Crystal & Symmetry & Method & Remark & Ga6P2As3Sb–Al6P2As3Sb mixing energy (Cm endmembers as reference) [meV/atom] \\
\hline
Al2As3Ga4P2Sb & Cm, monoclinic & LDA & doubtful: it includes the strain energy of another functional's geometry & 5.728 \\